DFT results

amorphous Al2O3 with 7.2 OH per nm², MoCl5 adsorbed on a full inhibitor layer of bis(dimethylamino)dimethylsilane (bound by SiMe2(NMe2)2 + H* → SiC4H12N* + C2H7N; 1.8 per nm²), 1.11 nm² cell, gas at 10 Pa by transition-state theory on r2SCAN+rVV10 (remark: not checked against measurements; it binds more strongly between the inhibitors; one patch of a glass that a learned potential made; the slab has a lower form; with estimated vibrations) → log10(θ) at adsorption-desorption equilibrium for the intact molecule, 400 °C, reactions ignored -8.5
c-Si, C–C defect pair (C$_{i}$–C$_{Si}$), charge 0, spin 1, about D2d symmetry, nucleus: Si with 4 Si at 2.34 to 2.36 Å, 3.95 Å from the atom with the most spin, mean of 4 alike by DD-PBE0 on HSE06 geometries (remark: the isotropic part lacks core polarization) → isotropic HFCC of ²⁹Si 0.91 MHz, ²⁹Si anisotropic HFCC A$_{aniso}$ (A∥ = A$_{iso}$ + 2A_aniso) -0.15 MHz
low-density non-crystalline InGaZnO$_{4}$ (mass density 4.75 g/cm³), H atom (neighbours Ga at 1.59 Å (which has 3 O); nearest O at 2.63 and 2.70 Å) at an O vacancy holding one H (charge -1; as H on metal; the missing O was bonded to 1 In and 2 Ga; nearest metals Ga at 1.6 Å, Ga at 1.8 Å, In at 2.3 Å, Zn at 3.2 Å and Zn at 3.2 Å) by LAK on r2SCAN geometries (remark: such values missed their lab check, which had only other elements; a learned potential made the glass; metals trap two of the electrons, and in HSE06 such forms are almost never as stable as charge +1) → electric quadrupole coupling constant C_Q of the ²H nucleus 0.066 MHz, quadrupolar asymmetry 0.19
GaN (wurtzite), Ca content 8.33% and Zr content 8.33% of cation sites, (0001) film, equibiaxial strain +2%, one SQS realization, cell contents Ga$_{40}$Ca$_{4}$Zr$_{4}$N$_{48}$ by DFT (PBEsol) (remark: not checked against measurements) → ε$_{⊥}$^S (static, E ⊥ c) 11.89, static dielectric constant parallel to c at constant strain, ε$_{∥}$^S 14.12
amorphous HfO$_{2}$ with 6.7 OH groups/nm², Si atom (bonded to N and 3 C) of intact adsorbed trimethyl(pyrrolidino)silane, adsorbed at an areal density of 0.84/nm² by HSE06 ΔSCF on r2SCAN+rVV10 geometries (remark: not checked against measurements; one small patch, and a learned potential made the glass) → core-level Si 2p3/2 binding-energy shift (relative to Si bonded to N and 3 C in gaseous SiMe3(NC4H8)) -0.33 eV
freestanding (100)-oriented film of rocksalt ZnO (Fm-3m, 6 cation layers thick), zero adsorbate coverage by r2SCAN+rVV10 (remark: not checked against measurements) → cation Bader charge averaged over cation layer 1 on both sides (layer 1 = outermost) 1.30 e, cation Bader charge averaged over cation layer 2 on both sides (layer 1 = outermost) 1.31 e, cation Bader charge averaged over cation layer 3 on both sides (layer 1 = outermost) 1.32 e
Co at the (11$\bar{2}$1)[1$\bar{1}$00] symmetric tilt grain boundary in hcp Ru, on Ru sites, solute coverage 2.39 atoms/nm² by r2SCAN + Landauer transport (remark: this method missed its lab check on pure metals' clean boundaries; what a magnetic solute adds depends strongly on the functional; the functionals differ on the solute's moment; may not be converged) → RA_↑ 0.950 fΩ m², AR_↓ 0.835 fΩ m²
amorphous SiO$_{2}$ with 4.1 OH/nm², reaction [C4H9O3P]H* + HfCp2Me2 → [C4H9O3P]Hf(C5H5)2Me* + CH4 (HfCp2Me2 = bis(cyclopentadienyl)dimethylhafnium) at a full inhibitor layer of butylphosphonic acid (bound by BuPO3H2 + OH* → PC4H10O3* + H2O; 3.4 per nm²), 1.45 nm² supercell by r2SCAN+rVV10 (remark: one patch of a glass that a learned potential made; the slab has a lower form) → TS bond length of the reacting H–C pair 1.46 Å, TS bond length of the reacting Hf–O pair 3.24 Å, TS bond length of the reacting O–H pair 1.17 Å, TS bond length of the reacting Hf–C pair 2.33 Å
C at the Σ11 (113) symmetric tilt boundary about [1$\bar{1}$0] in fcc Cu, interstitially segregated, 3.14 solute atoms per square nanometre by LAK + Landauer transport (remark: the same calculation in r2SCAN missed its lab check on pure metals' clean boundaries) → increase in resistance-area product over the clean boundary 0.396 fΩ m², resistance–area product (RA) 0.463 fΩ m², average reflection probability R 34.3 %, specific Landauer conductance (per unit area) 0.7424 ×10¹⁵ S/m²
2H-MoTe2 in P63/mmc, B on Te's site by r2SCAN+rVV10 with HSE06 band edges (remark: a further charge may be stable) → most positive stable charge state 0.00 e, lowest stable net charge -1 e
wurtzite-type GaN with Sc substituting 25% of the cations in c-axis-oriented columns, Ga$_{36}$Sc$_{12}$N$_{48}$ supercell, zero stress by r2SCAN+rVV10 → Q$_{Bader}$(Ga), mean 1.65 e, Q$_{Bader}$(Sc), mean 1.90 e, Q$_{Bader}$(N), mean -1.71 e
H loss from CH$_{2}$* to give CH* and H* on the Si-terminated (210) facet of TiSi (axis convention b < c < a) by harmonic transition-state theory on rev-vdW-DF2 (remark: this method missed its lab check on barriers) → log10 of the forward rate constant in s⁻¹ at 200 °C 4.2, log10 of the forward rate constant in s⁻¹ at 300 °C 5.8, log10 of the forward rate constant in s⁻¹ at 400 °C 6.9, log10 of the site-normalized backward rate constant in s⁻¹ at unit coverages, 300 °C 7.6
gaseous ZrCl3(OSiH3), name: trichloro(siloxo)zirconium by ωB97X-D3(BJ) → ZPVE 0.912 eV
cubic MgZn$_{7}$Se$_{8}$ in F$\bar{4}$3m, Ti-for-Mg substitution (Ti$_{Mg}$), ordered alloy by r2SCAN with HSE06 band edges (remark: such peaks were too low in GaN; this method missed its lab check on levels) → emission peak energy for radiative hole capture in charge state 0 1.37 eV
reaction Al(CH3CH(CH2)CH3)2(CH3CH(CH3)O)* → Al(CH3CH(CH2)CH3)(CH3CH(CH3)O)* + CH3CH(CH2)CH3* on Al-terminated γ-TiAl(110) by optB88-vdW//rev-vdW-DF2 (remark: this method puts whole depositions too far uphill) → surface reaction energy ΔE, each adsorbate in its own cell -0.13 eV
the reaction MoOCl4* → MoCl4* + O* on Mo(110) precovered with 23.2 B per nm², 1.12 nm² cell by rev-vdW-DF2 (remark: this method missed its lab check on clean surfaces' barriers; an earlier saddle may be higher; it binds differently on the clean surface) → difference in gas-referenced transition-state energy between the covered and clean surfaces (covered − clean) 4.92 eV
amorphous phase of In-Ga-Zn-O with 3:1:1 cation stoichiometry, Zn atom (bonded to 4 O; 3.74 Å from the defect) at interstitial H (charge -1; as a hydroxyl; nearest metals In at 2.6 Å, In at 2.6 Å, In at 3.2 Å, Ga at 3.3 Å and Zn at 3.7 Å) by r2SCAN meta-GGA (remark: such values missed their lab check; a learned potential made the glass; metals trap two of the electrons, and in HSE06 such forms are almost never as stable as charge +1) → C_Q (e²qQ/h) of ⁶⁷Zn 32.7 MHz, quadrupolar asymmetry 0.40
amorphous phase of In-Ga-Zn-O with 1:3:2 cation stoichiometry, Zn atom (bonded to 4 O at 1.93 to 1.94 Å), quenched sample no. 5, free of defects by r2SCAN with semicore states (remark: such values missed their lab check; a learned potential made the glass) → C_Q (e²qQ/h) of ⁶⁷Zn 11.9 MHz
clean TiN (100) facet, tetrakis(dimethylamido)zirconium adsorbed on a full inhibitor layer of bis(dimethylamino)dimethylsilane (bound by SiMe2(NMe2)2 → SiC4H12N* + C2H6N*; 1.1 per nm²), 1.78 nm² supercell by rev-vdW-DF2//r2SCAN+rVV10 (remark: not checked against measurements) → E$_{ads}$ of the molecule (negative = bound) -0.69 eV
bcc Nb symmetric tilt GB (Σ = 33, boundary plane (714), rotation axis [11$\bar{2}$]) by r2SCAN meta-GGA (remark: not checked against measurements) → ideal work of separation referenced to relaxed pristine surfaces 3.59 J/m², bulk work of separation W$_{sep}$ for the same planes as the GB 4.86 J/m²
single Au atom on a freestanding hexagonal-phase SiO$_{2}$ bilayer, pristine by RPBE on r2SCAN+rVV10 geometries (remark: not checked against measurements; a trap on the path costs more to leave) → trans-sheet penetration energy barrier measured from the as-landed position 1.11 eV
gas-phase reaction GaMe2(tBu) → GaMe2 + tBu by a collision-limit estimate on r2SCAN-D4//PBE0-D3(BJ) (remark: not checked against measurements) → upper limit of log10 k∞ (k∞ in s⁻¹) at 200 °C -7.0, upper limit of log10 k∞ (k∞ in s⁻¹) at 300 °C -2.4, upper limit of log10 k∞ (k∞ in s⁻¹) at 400 °C 0.7
COOH* → CO$_{2}$* + H* on the Si-terminated NiSi$_{2}$(111) surface by harmonic transition-state theory on RPBE//rev-vdW-DF2 → log10 of the forward rate constant in s⁻¹ at 200 °C 1.9, log10 of the forward rate constant in s⁻¹ at 300 °C 3.6, log10 of the forward rate constant in s⁻¹ at 400 °C 4.7, log10 of the site-normalized backward rate constant in s⁻¹ at unit coverages, 300 °C 4.9
Al in Fm-3m, Al vacancy by DFT (PBEsol) (remark: the same calculation in r2SCAN missed its lab check on diffusion in compounds, but not in pure metals) → energy of formation 0.77 eV